DD-RSH-CAM gives Gd(Al) in 2H-AlN (remark: 4f levels left out) a (0/+) charge transition level above the VBM of 0.87 eV and a donor ionization energy (0/+) of 5.52 eV.

rev-vdW-DF2 predicts that C on N's site in free-standing monolayer ZrNCl (β) (remark: such values missed their lab check) has a (+/2+) charge transition level above the VBM of 0.04 eV, a (+/2+) charge transition level below the CBM of 1.87 eV, a CTL (+2/+1) w.r.t. vacuum of -6.84 eV, a (−/+) charge transition level above the VBM of 0.82 eV, a (−/+) charge transition level below the CBM of 1.10 eV and a CTL (+1/-1) w.r.t. vacuum of -6.06 eV.

r2SCAN with HSE06 band edges gives C(i) in zinc-blende AlAs in F-43m (remark: a lower state may be missing) a (0/+) charge transition level above the VBM of 0.59 eV and a donor ionization energy (0/+) of 1.50 eV.

r2SCAN with HSE06 band edges + a polaron self-interaction correction predicts that F(O) in zeta-Nb2O5 (8f Wyckoff site, 2 Nb neighbours, mean distance 1.94 Å) (remark: the host's gap is unsure; this method missed its lab check) has a (0/+) charge transition level above the VBM of 3.60 eV and a donor ionization energy (0/+) of 0.46 eV.

r2SCAN gives Ga(P) in cubic InP in F-43m (total magnetic moment 1 μB for q = -1 and 0 μB for q = -2) (remark: this method missed its lab check) a (2−/−) charge transition level above the VBM of 0.87 eV and a (2−/−) charge transition level below the CBM of 0.16 eV.

G₀W₀@r2SCAN + r2SCAN relaxation energies predicts that O on N's site in α-Si3N4 in P31c (on the 6c site with 3 Si neighbours at a mean 1.73 Å) (remark: the host's gap may be too narrow; not converged with the cell's size; not checked against measurements) has a (−/+) charge transition level above the VBM of 4.51 eV.

r2SCAN+rVV10 with spin–orbit coupling gives S-site B in free-standing 2H-MoS2 single layer (remark: such values missed their lab check) a (0/+) charge transition level above the VBM of -0.25 eV, a donor ionization energy (0/+) of 1.98 eV, a CTL (+1/0) w.r.t. vacuum of -6.37 eV, an acceptor ionization energy (−/0) of 0.68 eV, a (−/0) charge transition level below the CBM of 1.05 eV and a CTL (0/-1) w.r.t. vacuum of -5.44 eV.

HSE06 predicts that a vacancy of Sn in free-standing monolayer SnO (remark: the defect holds the carrier little better than the perfect sheet does; the same atoms are lower as another defect; an unsure charge correction; such values missed their lab check) has a (+/2+) charge transition level above the VBM of -0.12 eV, a (+/2+) charge transition level below the CBM of 4.11 eV and a CTL (+2/+1) w.r.t. vacuum of -6.22 eV.

G₀W₀@r2SCAN + r2SCAN relaxation energies predicts that Si(O) in m-HfO2 (Wyckoff position 4e, coordinated by 3 Hf and 1 O at an average distance of 2.19 Å) (remark: the host's gap may be too narrow; the carriers probably lie mostly on the host's atoms; not converged with the cell's size; not checked against measurements) has a (2−/0) charge transition level above the VBM of 4.93 eV.

G₀W₀@r2SCAN + r2SCAN relaxation energies gives Co(i) in BN in F-43m (remark: a lower state may be missing; less sure for a partly filled d or f shell; the host's gap may be too narrow; not converged with the cell's size; not checked against measurements) an acceptor ionization energy (−/0) of 4.34 eV.

DD-RSH-CAM predicts that O(Sb) in zinc-blende AlSb (remark: spin-orbit coupling matters here, and is left out; this method missed its lab check) has a (−/+) charge transition level above the VBM of 0.70 eV and a (−/+) charge transition level below the CBM of 1.09 eV.

HSE06 gives S(O) in paratellurite (TeO2) (remark: the host's gap may be too narrow) a (0/4+) charge transition level above the VBM of 1.41 eV, a (0/4+) charge transition level below the CBM of 2.79 eV, a (2−/0) charge transition level above the VBM of 3.27 eV and a (2−/0) charge transition level below the CBM of 0.94 eV.

r2SCAN with HSE06 band edges + a hydrogenic model with r2SCAN's band mass gives P(i) in bixbyite In2O3 (remark: a lower state may be missing; an unsure finite-size correction; the host's gap may be too narrow) a (2+/3+) charge transition level above the VBM of 2.38 eV and a (2+/3+) charge transition level below the CBM of 0.23 eV.

G₀W₀@r2SCAN + r2SCAN+rVV10 relaxation energies gives Si(i) in hexagonal MoTe2 (remark: a lower state may be missing; a charge may not be stable; not converged with the cell's size; not checked against measurements) a (0/+) charge transition level above the VBM of -0.03 eV.

r2SCAN with HSE06 band edges predicts that B(O) in cubic Sc2O3 in Ia-3 (remark: the host's gap may be too narrow; the carriers probably lie mostly on the host's atoms) has a (2+/3+) charge transition level above the VBM of 3.70 eV and a (2+/3+) charge transition level below the CBM of 1.99 eV.

r2SCAN gives the nitrogen-on-oxygen substitutional defect in amorphous indium-gallium-zinc oxide (In:Ga:Zn molar ratio of 5:1:6) (host O site with In/Zn/In/Zn neighbours originally at 2.03/2.05/2.09/2.44 Å) (remark: a learned potential made the glass; not checked against measurements, and a related check on crystals missed; one site in one model) a (−/+) charge transition level above the VBM of 0.97 eV.